Relaxed structures from a DFT study of HBr adsorbed on hydroxylated monoclinic ZrO2(001), with 7.5 bridging OH per nm²

They can include metastable forms and reference structures, such as a clean host or a free molecule. Learned potentials proposed many of the starting structures, and made any amorphous part.

A slab (BrH17O72Zr32), relaxed in r2SCAN+rVV10 with the first 36 atoms held:
122
Lattice="10.2553 0 0 0 10.4642 0 0 0 29" pbc="T T F"
H 3.344 1.965 5.001
H 8.471 1.965 5.001
H 3.344 7.197 5
H 8.47 7.197 5.002
O 3.894 1.322 5.456
O 9.021 1.323 5.457
O 3.893 6.554 5.456
O 9.021 6.554 5.457
H 0.603 0.282 5.557
H 5.73 0.278 5.562
H 0.602 5.511 5.561
H 5.73 5.51 5.561
O 4.349 3.903 5.783
O 9.478 3.904 5.783
O 4.349 9.136 5.783
O 9.477 9.136 5.783
O 1.222 0.825 6.076
O 6.349 0.824 6.078
O 1.222 6.057 6.077
O 6.349 6.056 6.077
Zr 3.026 5.014 6.702
Zr 8.153 5.014 6.702
Zr 3.026 10.246 6.702
Zr 8.154 10.246 6.702
Zr 5.121 2.435 6.93
Zr 10.249 2.435 6.93
Zr 5.122 7.667 6.93
Zr 10.249 7.667 6.93
O 1.74 3.493 7.247
O 6.868 3.492 7.246
O 1.74 8.725 7.247
O 6.868 8.724 7.247
O 3.649 1.244 8.036
O 8.777 1.244 8.037
O 3.649 6.476 8.036
O 8.777 6.476 8.037
O 4.065 3.926 8.344
O 9.201 3.925 8.336
O 4.069 9.154 8.333
O 9.196 9.156 8.336
O 0.861 1.639 8.84
O 5.99 1.641 8.842
O 0.866 6.867 8.844
O 5.983 6.874 8.848
Zr 2.49 2.806 9.243
Zr 7.626 2.802 9.238
Zr 2.499 8.032 9.241
Zr 7.624 8.029 9.235
Zr 4.762 0.221 9.668
Zr 9.88 0.225 9.67
Zr 4.755 5.456 9.682
Zr 9.898 5.452 9.679
O 1.319 4.285 10.012
O 6.444 4.294 9.976
O 1.307 9.511 9.988
O 6.44 9.512 9.985
O 3.186 1.338 10.624
O 8.315 1.338 10.624
O 8.32 6.567 10.629
O 3.177 6.571 10.66
O 3.658 3.885 10.939
O 8.796 3.878 10.913
O 3.659 9.108 10.907
O 8.779 9.111 10.919
O 0.412 0.94 11.543
O 5.522 0.917 11.555
O 0.412 6.165 11.572
O 5.523 6.152 11.569
Zr 2.103 10.248 11.845
Zr 2.108 5.003 11.915
Zr 7.217 4.979 11.869
Zr 7.209 10.215 11.874
Zr 4.352 2.422 12.312
Zr 9.489 2.423 12.305
Zr 4.345 7.648 12.327
Zr 9.442 7.636 12.301
O 6.034 3.507 12.635
O 0.914 3.543 12.688
O 0.841 8.823 12.684
O 5.985 8.793 12.688
O 2.768 1.312 13.219
O 7.914 1.276 13.207
O 7.87 6.51 13.217
O 2.748 6.542 13.327
O 8.355 3.96 13.48
O 3.187 9.243 13.458
O 8.323 9.19 13.511
O 3.264 4.013 13.554
O 5.089 1.727 14.298
O 10.219 1.746 14.304
O 5.065 7.003 14.293
O 10.195 6.987 14.273
Zr 1.645 8.09 14.526
Zr 6.869 2.743 14.571
Zr 1.736 2.76 14.611
Zr 6.844 8.011 14.647
Zr 3.81 0.204 14.85
Zr 8.917 5.434 14.846
Zr 8.936 0.21 14.852
Zr 3.876 5.467 14.956
O 5.706 4.422 15.232
O 0.462 4.371 15.403
O 0.527 9.689 15.426
O 5.636 9.659 15.434
O 2.417 1.231 15.775
O 7.618 1.315 15.778
H 1.084 5.016 15.8
O 2.134 6.458 15.844
O 7.679 6.602 15.788
H 1.163 10.324 15.828
O 2.979 3.841 16.036
H 6.172 4.846 15.974
O 3 8.987 15.982
H 6.249 10.209 15.955
O 8.042 3.888 16.065
O 8.091 9.15 16.094
H 3.619 8.435 16.488
H 8.57 3.262 16.567
H 8.573 8.491 16.6
H 2.409 6.635 16.759
H 3.112 3.57 16.945
Br 4.646 6.383 17.497

A slab (BrH17O72Zr32), relaxed in r2SCAN+rVV10 with the first 36 atoms held:
122
Lattice="10.2553 0 0 0 10.4642 0 0 0 29" pbc="T T F"
H 3.344 1.965 5.001
H 8.471 1.965 5.001
H 3.344 7.197 5
H 8.47 7.197 5.002
O 3.894 1.322 5.456
O 9.021 1.323 5.457
O 3.893 6.554 5.456
O 9.021 6.554 5.457
H 0.603 0.282 5.557
H 5.73 0.278 5.562
H 0.602 5.511 5.561
H 5.73 5.51 5.561
O 4.349 3.903 5.783
O 9.478 3.904 5.783
O 4.349 9.136 5.783
O 9.477 9.136 5.783
O 1.222 0.825 6.076
O 6.349 0.824 6.078
O 1.222 6.057 6.077
O 6.349 6.056 6.077
Zr 3.026 5.014 6.702
Zr 8.153 5.014 6.702
Zr 3.026 10.246 6.702
Zr 8.154 10.246 6.702
Zr 5.121 2.435 6.93
Zr 10.249 2.435 6.93
Zr 5.122 7.667 6.93
Zr 10.249 7.667 6.93
O 1.74 3.493 7.247
O 6.868 3.492 7.246
O 1.74 8.725 7.247
O 6.868 8.724 7.247
O 3.649 1.244 8.036
O 8.777 1.244 8.037
O 3.649 6.476 8.036
O 8.777 6.476 8.037
O 4.074 3.925 8.336
O 9.192 3.925 8.344
O 4.068 9.155 8.336
O 9.197 9.154 8.333
O 0.864 1.638 8.839
O 5.988 1.639 8.84
O 0.857 6.872 8.846
O 5.993 6.867 8.843
Zr 2.498 2.801 9.237
Zr 7.617 2.806 9.244
Zr 2.495 8.029 9.235
Zr 7.627 8.033 9.241
Zr 4.751 0.225 9.67
Zr 9.889 0.222 9.667
Zr 4.77 5.452 9.678
Zr 9.882 5.456 9.681
O 1.313 4.289 9.979
O 6.446 4.285 10.012
O 1.309 9.51 9.988
O 6.433 9.509 9.988
O 3.186 1.338 10.624
O 8.312 1.338 10.624
O 3.192 6.567 10.627
O 8.304 6.57 10.661
O 3.667 3.878 10.913
O 8.784 3.886 10.94
O 3.649 9.112 10.919
O 8.785 9.107 10.906
O 5.539 0.94 11.542
O 0.396 0.922 11.553
O 0.399 6.157 11.561
O 5.538 6.165 11.573
Zr 7.23 10.247 11.844
Zr 2.088 4.979 11.867
Zr 7.233 5.002 11.916
Zr 2.078 10.214 11.875
Zr 4.36 2.421 12.305
Zr 9.478 2.423 12.313
Zr 4.313 7.638 12.3
Zr 9.47 7.643 12.326
O 0.898 3.519 12.646
O 6.039 3.541 12.686
O 0.85 8.796 12.693
O 5.965 8.827 12.685
O 2.784 1.276 13.208
O 7.894 1.31 13.219
O 2.742 6.51 13.214
O 7.872 6.542 13.33
O 3.223 3.959 13.481
O 3.191 9.188 13.512
O 8.313 9.239 13.456
O 8.386 4.013 13.556
O 5.093 1.743 14.305
O 10.219 1.724 14.294
O 5.064 6.992 14.272
O 10.198 6.98 14.284
Zr 6.771 8.09 14.525
Zr 1.739 2.746 14.574
Zr 6.863 2.762 14.611
Zr 1.712 8.007 14.646
Zr 8.94 0.202 14.844
Zr 3.79 5.437 14.841
Zr 3.804 0.21 14.852
Zr 8.992 5.467 14.967
O 0.545 4.389 15.276
O 5.59 4.374 15.389
O 0.505 9.656 15.432
O 5.651 9.689 15.43
O 2.491 1.32 15.78
O 7.574 1.251 15.782
H 6.203 4.997 15.828
O 7.258 6.46 15.846
O 2.551 6.6 15.785
H 6.284 10.309 15.852
H 1.022 4.819 16.007
O 8.121 8.992 15.98
H 1.115 10.191 15.97
O 2.912 3.895 16.066
O 8.064 3.864 16.072
O 2.957 9.15 16.095
H 8.733 8.44 16.495
H 3.441 3.267 16.564
H 3.438 8.493 16.603
H 8.398 3.397 16.839
H 7.53 6.629 16.764
Br 9.785 6.434 17.489

A slab (BrH17O72Zr32), relaxed in r2SCAN+rVV10 with the first 36 atoms held:
122
Lattice="10.2553 0 0 0 10.4642 0 0 0 29" pbc="T T F"
H 3.344 1.965 5.001
H 8.471 1.965 5.001
H 3.344 7.197 5
H 8.47 7.197 5.002
O 3.894 1.322 5.456
O 9.021 1.323 5.457
O 3.893 6.554 5.456
O 9.021 6.554 5.457
H 0.603 0.282 5.557
H 5.73 0.278 5.562
H 0.602 5.511 5.561
H 5.73 5.51 5.561
O 4.349 3.903 5.783
O 9.478 3.904 5.783
O 4.349 9.136 5.783
O 9.477 9.136 5.783
O 1.222 0.825 6.076
O 6.349 0.824 6.078
O 1.222 6.057 6.077
O 6.349 6.056 6.077
Zr 3.026 5.014 6.702
Zr 8.153 5.014 6.702
Zr 3.026 10.246 6.702
Zr 8.154 10.246 6.702
Zr 5.121 2.435 6.93
Zr 10.249 2.435 6.93
Zr 5.122 7.667 6.93
Zr 10.249 7.667 6.93
O 1.74 3.493 7.247
O 6.868 3.492 7.246
O 1.74 8.725 7.247
O 6.868 8.724 7.247
O 3.649 1.244 8.036
O 8.777 1.244 8.037
O 3.649 6.476 8.036
O 8.777 6.476 8.037
O 4.067 3.923 8.343
O 9.198 3.926 8.342
O 4.069 9.155 8.334
O 9.195 9.155 8.335
O 0.862 1.64 8.843
O 5.994 1.634 8.834
O 5.992 6.864 8.836
O 0.86 6.871 8.851
Zr 2.491 2.806 9.248
Zr 7.624 2.801 9.238
Zr 2.498 8.033 9.239
Zr 7.624 8.028 9.238
Zr 4.754 0.228 9.67
Zr 9.887 0.22 9.667
Zr 4.758 5.457 9.674
Zr 9.896 5.452 9.688
O 1.319 4.287 10.008
O 6.439 4.282 9.993
O 1.309 9.51 9.991
O 6.428 9.503 9.994
O 3.183 1.339 10.63
O 8.319 1.335 10.617
O 3.186 6.568 10.635
O 8.315 6.569 10.644
O 3.665 3.887 10.94
O 8.787 3.878 10.925
O 3.655 9.111 10.912
O 8.779 9.109 10.914
O 5.539 0.95 11.534
O 5.545 6.18 11.544
O 0.406 0.924 11.553
O 0.397 6.15 11.593
Zr 2.116 5.001 11.916
Zr 7.211 4.992 11.875
Zr 2.091 10.221 11.871
Zr 7.22 10.242 11.852
Zr 4.345 2.423 12.322
Zr 9.505 2.422 12.301
Zr 4.329 7.64 12.307
Zr 9.452 7.646 12.318
O 0.91 3.543 12.681
O 6.024 3.543 12.677
O 0.84 8.794 12.685
O 5.97 8.834 12.712
O 2.763 1.303 13.223
O 7.923 1.292 13.201
O 2.775 6.551 13.242
O 7.855 6.516 13.275
O 8.37 3.967 13.5
O 3.188 9.219 13.477
O 8.311 9.217 13.483
O 3.245 4.01 13.561
O 5.11 1.683 14.265
O 10.225 1.764 14.317
O 5.096 6.979 14.268
O 10.131 7.006 14.325
Zr 6.85 2.74 14.58
Zr 1.756 2.779 14.618
Zr 1.682 8.009 14.602
Zr 6.786 8.086 14.563
Zr 8.955 0.222 14.838
Zr 8.961 5.388 14.833
Zr 3.796 0.191 14.851
Zr 3.804 5.505 15.014
O 5.596 4.258 15.353
O 0.491 4.442 15.361
O 0.507 9.666 15.443
O 5.645 9.68 15.426
H 1.121 5.113 15.734
O 2.223 6.465 15.731
O 2.476 1.285 15.789
O 7.633 1.32 15.779
O 7.635 6.577 15.887
H 1.138 10.246 15.912
H 6.261 10.232 15.941
O 2.996 9.033 16.021
O 8.076 9.118 16.033
O 2.893 3.874 16.114
O 8.05 3.925 16.099
H 5.95 4.545 16.208
H 8.614 8.498 16.531
H 8.562 3.288 16.605
H 7.028 6.349 16.624
H 3.5 8.434 16.593
H 3.374 3.288 16.702
Br 4.911 6.429 17.477

A slab (BrH17O72Zr32), relaxed in r2SCAN+rVV10 with the first 36 atoms held:
122
Lattice="10.2553 0 0 0 10.4642 0 0 0 29" pbc="T T F"
H 3.344 1.965 5.001
H 8.471 1.965 5.001
H 3.344 7.197 5
H 8.47 7.197 5.002
O 3.894 1.322 5.456
O 9.021 1.323 5.457
O 3.893 6.554 5.456
O 9.021 6.554 5.457
H 0.603 0.282 5.557
H 5.73 0.278 5.562
H 0.602 5.511 5.561
H 5.73 5.51 5.561
O 4.349 3.903 5.783
O 9.478 3.904 5.783
O 4.349 9.136 5.783
O 9.477 9.136 5.783
O 1.222 0.825 6.076
O 6.349 0.824 6.078
O 1.222 6.057 6.077
O 6.349 6.056 6.077
Zr 3.026 5.014 6.702
Zr 8.153 5.014 6.702
Zr 3.026 10.246 6.702
Zr 8.154 10.246 6.702
Zr 5.121 2.435 6.93
Zr 10.249 2.435 6.93
Zr 5.122 7.667 6.93
Zr 10.249 7.667 6.93
O 1.74 3.493 7.247
O 6.868 3.492 7.246
O 1.74 8.725 7.247
O 6.868 8.724 7.247
O 3.649 1.244 8.036
O 8.777 1.244 8.037
O 3.649 6.476 8.036
O 8.777 6.476 8.037
O 4.074 3.925 8.336
O 9.193 3.926 8.344
O 4.069 9.156 8.336
O 9.197 9.154 8.333
O 0.863 1.641 8.841
O 5.988 1.639 8.841
O 0.856 6.874 8.849
O 5.993 6.867 8.843
Zr 2.499 2.802 9.238
Zr 7.617 2.806 9.244
Zr 2.497 8.029 9.235
Zr 7.627 8.032 9.242
Zr 4.752 0.225 9.67
Zr 9.89 0.221 9.668
Zr 4.771 5.452 9.679
Zr 9.883 5.456 9.682
O 1.316 4.294 9.976
O 6.447 4.285 10.012
O 1.313 9.513 9.985
O 6.435 9.511 9.988
O 3.188 1.338 10.624
O 8.313 1.338 10.624
O 3.193 6.567 10.628
O 8.305 6.571 10.661
O 3.668 3.878 10.913
O 8.786 3.885 10.939
O 3.652 9.111 10.919
O 8.787 9.108 10.907
O 5.54 0.94 11.543
O 0.395 0.917 11.555
O 0.396 6.151 11.569
O 5.54 6.165 11.572
Zr 7.231 10.248 11.845
Zr 2.09 4.98 11.869
Zr 7.236 5.003 11.915
Zr 2.081 10.215 11.873
Zr 4.362 2.423 12.304
Zr 9.48 2.422 12.312
Zr 4.314 7.637 12.301
Zr 9.473 7.648 12.327
O 0.907 3.506 12.634
O 6.042 3.543 12.688
O 0.858 8.793 12.688
O 5.969 8.823 12.683
O 2.787 1.276 13.207
O 7.895 1.312 13.22
O 2.743 6.511 13.217
O 7.876 6.542 13.328
O 3.228 3.961 13.48
O 3.196 9.19 13.511
O 8.315 9.243 13.458
O 8.392 4.013 13.553
O 5.092 1.747 14.304
O 10.217 1.728 14.298
O 5.068 6.986 14.273
O 10.193 7.003 14.293
Zr 6.773 8.091 14.526
Zr 1.741 2.743 14.57
Zr 6.864 2.76 14.611
Zr 1.716 8.011 14.646
Zr 8.938 0.204 14.849
Zr 3.79 5.434 14.845
Zr 3.809 0.21 14.852
Zr 9.003 5.467 14.956
O 0.58 4.423 15.23
O 5.591 4.372 15.403
O 0.509 9.66 15.432
O 5.656 9.69 15.425
O 7.546 1.231 15.776
O 2.491 1.315 15.778
H 6.211 5.016 15.801
O 7.263 6.458 15.844
O 2.553 6.602 15.788
H 6.291 10.325 15.828
O 8.107 3.841 16.036
H 1.046 4.847 15.973
O 8.128 8.988 15.982
H 1.122 10.209 15.954
O 2.915 3.888 16.065
O 2.963 9.15 16.094
H 8.748 8.435 16.485
H 3.442 3.262 16.567
H 3.445 8.491 16.6
H 7.537 6.636 16.76
H 8.248 3.564 16.943
Br 9.777 6.385 17.495

A slab (BrH17O72Zr32), relaxed in r2SCAN+rVV10 with the first 36 atoms held:
122
Lattice="10.2553 0 0 0 10.4642 0 0 0 29" pbc="T T F"
H 3.344 1.965 5.001
H 8.471 1.965 5.001
H 3.344 7.197 5
H 8.47 7.197 5.002
O 3.894 1.322 5.456
O 9.021 1.323 5.457
O 3.893 6.554 5.456
O 9.021 6.554 5.457
H 0.603 0.282 5.557
H 5.73 0.278 5.562
H 0.602 5.511 5.561
H 5.73 5.51 5.561
O 4.349 3.903 5.783
O 9.478 3.904 5.783
O 4.349 9.136 5.783
O 9.477 9.136 5.783
O 1.222 0.825 6.076
O 6.349 0.824 6.078
O 1.222 6.057 6.077
O 6.349 6.056 6.077
Zr 3.026 5.014 6.702
Zr 8.153 5.014 6.702
Zr 3.026 10.246 6.702
Zr 8.154 10.246 6.702
Zr 5.121 2.435 6.93
Zr 10.249 2.435 6.93
Zr 5.122 7.667 6.93
Zr 10.249 7.667 6.93
O 1.74 3.493 7.247
O 6.868 3.492 7.246
O 1.74 8.725 7.247
O 6.868 8.724 7.247
O 3.649 1.244 8.036
O 8.777 1.244 8.037
O 3.649 6.476 8.036
O 8.777 6.476 8.037
O 4.071 3.926 8.342
O 9.194 3.923 8.343
O 4.068 9.155 8.335
O 9.197 9.155 8.334
O 0.866 1.633 8.833
O 5.988 1.641 8.844
O 0.864 6.864 8.836
O 5.987 6.871 8.851
Zr 2.496 2.801 9.237
Zr 7.619 2.806 9.248
Zr 2.496 8.028 9.237
Zr 7.626 8.033 9.239
Zr 4.759 0.219 9.667
Zr 9.881 0.228 9.67
Zr 4.768 5.452 9.688
Zr 9.886 5.456 9.674
O 1.311 4.282 9.993
O 6.447 4.288 10.007
O 1.301 9.503 9.994
O 6.437 9.51 9.99
O 3.191 1.335 10.617
O 8.31 1.339 10.63
O 3.187 6.569 10.644
O 8.314 6.568 10.636
O 3.659 3.878 10.925
O 8.793 3.887 10.94
O 3.651 9.109 10.913
O 8.783 9.111 10.912
O 0.411 0.95 11.534
O 0.417 6.179 11.544
O 5.532 0.923 11.554
O 5.524 6.149 11.593
Zr 2.083 4.991 11.874
Zr 7.244 5.001 11.915
Zr 2.092 10.242 11.851
Zr 7.218 10.221 11.87
Zr 4.376 2.422 12.3
Zr 9.472 2.423 12.322
Zr 4.324 7.646 12.317
Zr 9.456 7.64 12.307
O 0.896 3.542 12.676
O 6.038 3.542 12.68
O 0.842 8.833 12.712
O 5.968 8.793 12.685
O 2.795 1.292 13.201
O 7.89 1.303 13.223
O 7.902 6.551 13.241
O 2.726 6.516 13.275
O 3.242 3.968 13.5
O 3.183 9.217 13.482
O 8.315 9.219 13.477
O 8.372 4.01 13.56
O 10.236 1.682 14.265
O 5.096 1.763 14.316
O 5.002 7.006 14.325
O 10.223 6.979 14.268
Zr 1.722 2.739 14.579
Zr 6.882 2.778 14.617
Zr 6.809 8.009 14.602
Zr 1.658 8.086 14.562
Zr 3.827 0.221 14.838
Zr 3.832 5.388 14.833
Zr 8.923 0.191 14.851
Zr 8.931 5.505 15.013
O 0.469 4.259 15.35
O 5.617 4.441 15.361
O 0.517 9.68 15.426
O 5.633 9.666 15.443
H 6.247 5.112 15.734
O 7.35 6.465 15.73
O 2.505 1.319 15.779
O 7.601 1.284 15.789
O 2.505 6.576 15.887
H 1.133 10.233 15.941
H 6.265 10.247 15.91
O 8.123 9.032 16.021
O 2.949 9.116 16.032
O 2.922 3.923 16.098
O 8.02 3.872 16.111
H 0.823 4.549 16.204
H 3.487 8.495 16.527
H 3.434 3.285 16.602
H 1.897 6.346 16.624
H 8.629 8.433 16.591
H 8.497 3.29 16.706
Br 10.037 6.421 17.479

A slab (BrH17O72Zr32), relaxed in r2SCAN+rVV10 with the first 36 atoms held:
122
Lattice="10.2553 0 0 0 10.4642 0 0 0 29" pbc="T T F"
H 3.344 1.965 5.001
H 8.471 1.965 5.001
H 3.344 7.197 5
H 8.47 7.197 5.002
O 3.894 1.322 5.456
O 9.021 1.323 5.457
O 3.893 6.554 5.456
O 9.021 6.554 5.457
H 0.603 0.282 5.557
H 5.73 0.278 5.562
H 0.602 5.511 5.561
H 5.73 5.51 5.561
O 4.349 3.903 5.783
O 9.478 3.904 5.783
O 4.349 9.136 5.783
O 9.477 9.136 5.783
O 1.222 0.825 6.076
O 6.349 0.824 6.078
O 1.222 6.057 6.077
O 6.349 6.056 6.077
Zr 3.026 5.014 6.702
Zr 8.153 5.014 6.702
Zr 3.026 10.246 6.702
Zr 8.154 10.246 6.702
Zr 5.121 2.435 6.93
Zr 10.249 2.435 6.93
Zr 5.122 7.667 6.93
Zr 10.249 7.667 6.93
O 1.74 3.493 7.247
O 6.868 3.492 7.246
O 1.74 8.725 7.247
O 6.868 8.724 7.247
O 3.649 1.244 8.036
O 8.777 1.244 8.037
O 3.649 6.476 8.036
O 8.777 6.476 8.037
O 4.07 3.925 8.338
O 9.195 3.924 8.339
O 4.069 9.156 8.341
O 9.197 9.158 8.338
O 0.859 1.643 8.847
O 5.989 1.636 8.844
O 0.859 6.874 8.848
O 5.991 6.867 8.841
Zr 2.498 2.8 9.24
Zr 7.623 2.799 9.241
Zr 2.496 8.033 9.242
Zr 7.624 8.032 9.239
Zr 4.757 0.225 9.678
Zr 9.888 0.224 9.676
Zr 4.76 5.456 9.675
Zr 9.886 5.454 9.675
O 1.314 4.283 9.991
O 6.437 4.278 10
O 1.321 9.526 9.987
O 6.435 9.509 9.998
O 3.186 1.337 10.63
O 8.317 1.338 10.628
O 3.189 6.569 10.626
O 8.314 6.57 10.628
O 3.662 3.877 10.921
O 8.785 3.88 10.925
O 3.661 9.113 10.934
O 8.788 9.11 10.916
O 0.398 0.919 11.577
O 5.533 0.935 11.564
O 0.396 6.147 11.566
O 5.535 6.167 11.562
Zr 2.094 4.994 11.873
Zr 7.218 4.992 11.882
Zr 2.092 10.221 11.883
Zr 7.22 10.225 11.875
Zr 4.347 2.423 12.314
Zr 9.474 2.426 12.315
Zr 4.355 7.656 12.318
Zr 9.472 7.652 12.302
O 0.879 3.554 12.686
O 5.996 3.564 12.7
O 0.902 8.749 12.651
O 6.001 8.801 12.701
O 2.771 1.292 13.227
O 7.891 1.298 13.222
O 2.773 6.526 13.217
O 7.898 6.529 13.225
O 3.211 3.979 13.5
O 8.338 3.985 13.51
O 3.219 9.208 13.538
O 8.347 9.215 13.493
O 5.072 1.758 14.338
O 10.19 1.793 14.33
O 5.091 6.988 14.321
O 10.203 7.003 14.323
Zr 1.713 2.789 14.608
Zr 6.848 2.785 14.625
Zr 1.708 8.001 14.601
Zr 6.861 8.01 14.618
Zr 8.928 0.228 14.848
Zr 3.804 0.226 14.87
Zr 3.818 5.446 14.852
Zr 8.933 5.454 14.869
O 0.558 9.729 15.301
O 0.516 4.437 15.421
O 5.639 4.424 15.442
O 5.621 9.634 15.453
H 1.156 10.378 15.729
O 2.438 1.298 15.785
O 7.594 1.327 15.789
O 7.585 6.542 15.786
O 2.507 6.565 15.773
H 6.257 4.997 15.933
H 1.122 4.983 15.955
H 6.238 10.188 15.966
O 2.953 3.886 16.071
O 8.09 3.898 16.088
O 8.117 9.127 16.061
O 2.936 9.119 16.163
H 3.573 8.457 16.455
H 3.47 3.265 16.589
H 8.619 3.255 16.567
H 8.658 8.558 16.622
H 1.729 8.771 17.447
Br 0.665 8.252 18.313
